First-principles data

| formula | space group | case | functional | electron affinity (EA) [eV] |
|---|---|---|---|---|
| SbN2F5 | #71 | (001) face, terminated by 2 F over SbN2F, from the bulk band edges | r2SCAN+rVV10 | 5.6 |